First-principles data

- Fe5ZrB2 (space group #71): r²SCAN electronic density of states near the Fermi level (within about 0.2 eV) 0.335 states/eV per atom, degree of spin polarisation around E_F 2.31 %, largest local spin magnetic moment μ_spin 2.422 μB
- HgSe (space group #194): PBEsol (remark: doubtful) electronic density of states near the Fermi level (within about 0.2 eV) 0.425 states/eV per atom
- CdNi6Ta (space group #123): r²SCAN electronic density of states near the Fermi level (within about 0.2 eV) 0.819 states/eV per atom
- Ba2N (space group R-3m): LDA electronic density of states near the Fermi level (within about 0.2 eV) 0.676 states/eV per atom, ⟨v_F⟩ 2.771 10⁵ m/s
- B2 NiTi (space group Pm-3m), at 16 GPa: BEEF-vdW electronic density of states near the Fermi level (within about 0.2 eV) 1.369 states/eV per atom, ⟨v_F⟩ 3.492 10⁵ m/s
- PtAuAs2 (space group P-3m1): r²SCAN electronic density of states near the Fermi level (within about 0.2 eV) 0.428 states/eV per atom, ⟨v_F⟩ 6.166 10⁵ m/s
- NiIr2Si2 (space group P-3m1), on the lattice of RuIr2Si2: optB88-vdW electronic density of states near the Fermi level (within about 0.2 eV) 0.585 states/eV per atom
- Cu2Si2PBi3 (space group #5): r²SCAN electronic density of states near the Fermi level (within about 0.2 eV) 0.153 states/eV per atom